Computed values

Formula; Symmetry; Case; Method; Remark; VBM depth below vacuum [eV]
Sc3SbTe6; -; two-dimensional (2D) nanosheet; r2SCAN+rVV10; -; 5.80
ordered Sc0.5Al0.5N(110) slab; P4/mmm, #123; 8.5 Å film; DFT (LDA); -; 3.86
ordered W0.5Mo0.5Te2; C2/m, #12; two-dimensional (2D) nanosheet, 1 layer; PBE0@PBE; -; 5.26
ordered AlSe0.5S0.5; -; two-dimensional (2D) nanosheet; DFT-PBEsol; -; 6.06
ordered In2S2.5Se0.5(100) slab; C2, #5; 19.5 Å film; DFT-PBE; -; 5.96
InGaSSe; P3m1, #156; two-dimensional (2D) nanosheet, 4 layers; PBE+D3(BJ); doubtful; 4.96
MgCdZn2S4(11-20) slab; R3m, #160; 5.9 Å film; DFT-PBEsol; -; 6.04
In4AlP2As3(100) slab; C2, #5; 9.4 Å film; SCAN; -; 4.62